Computed values

formula; method; remark; result
cubic ZnGa₂O₄ (110)/cubic ZnTe (110) heterojunction; r2SCAN+rVV10 with HSE06 band edges; -; "hole barrier from ZnGa₂O₄ into ZnTe -3.15 eV; electron barrier from ZnTe into ZnGa₂O₄ -0.764 eV"
monoclinic Ba₃P₁₄ (010)/tetragonal SnO₂ (110) heterojunction; r2SCAN+rVV10 with HSE06 band edges; -; "hole barrier from Ba₃P₁₄ into SnO₂ 2.04 eV; electron barrier from SnO₂ into Ba₃P₁₄ 1.62 eV"
rhombohedral NaHF₂ (011̄2)/cubic Sc₂O₃ (110) heterojunction; r2SCAN+rVV10 with HSE06 band edges; -; "hole barrier from NaHF₂ into Sc₂O₃ -3.86 eV; electron barrier from Sc₂O₃ into NaHF₂ -0.130 eV"
cubic LaAlO₃ (110)/hexagonal WS₂ (0001) heterojunction; r2SCAN+rVV10 with HSE06 band edges; -; "hole barrier from LaAlO₃ into WS₂ -1.75 eV; electron barrier from WS₂ into LaAlO₃ 1.61 eV"
cubic GaAs (110)/orthorhombic Bi₂S₃ (100) heterojunction; r2SCAN+rVV10 with HSE06 band edges; -; "hole barrier from GaAs into Bi₂S₃ 1.55 eV; electron barrier from Bi₂S₃ into GaAs 1.23 eV"
tetragonal BiOBr (001)/orthorhombic Sr₂Ta₂O₇ (010) heterojunction; r2SCAN+rVV10 with HSE06 band edges; -; "hole barrier from BiOBr into Sr₂Ta₂O₇ -0.327 eV; electron barrier from Sr₂Ta₂O₇ into BiOBr -1.89 eV"
orthorhombic AgCd₂GaS₄ (100)/tetragonal MgSb₂O₆ (001) heterojunction; r2SCAN+rVV10 with HSE06 band edges; -; "hole barrier from AgCd₂GaS₄ into MgSb₂O₆ 1.09 eV; electron barrier from MgSb₂O₆ into AgCd₂GaS₄ 0.0418 eV"
P4/nmm NdOBr(001) on P4/nmm LaOBr(001); r2SCAN+rVV10 with HSE06 band edges; 4f levels left out; "hole barrier from NdOBr into LaOBr -0.0432 eV; electron barrier from LaOBr into NdOBr 0.427 eV"
C2/c Ta2O5(100) on P63/mmc WS2(0001); r2SCAN+rVV10 with HSE06 band edges; -; "hole barrier from Ta₂O₅ into WS₂ -3.28 eV; electron barrier from WS₂ into Ta₂O₅ -0.0988 eV"
rhombohedral CrCl₃ (0001)/rhombohedral NiCl₂ (0001) heterojunction; r2SCAN+rVV10 with HSE06 band edges; -; "hole barrier from CrCl₃ into NiCl₂ -0.206 eV; electron barrier from NiCl₂ into CrCl₃ -0.527 eV"
Fm-3m NaF(100) on P-4m2 HgCdTe2(100) [zincblende (110)], fit 3; r2SCAN+rVV10 with HSE06 band edges; -; "hole barrier from NaF into HgCdTe₂ -4.60 eV; electron barrier from HgCdTe₂ into NaF 3.80 eV"
Fm-3m Li2Se(110) on I-42d AgAlSe2(101); r2SCAN+rVV10 with HSE06 band edges; -; "hole barrier from Li₂Se into AgAlSe₂ -0.242 eV; electron barrier from AgAlSe₂ into Li₂Se 1.12 eV"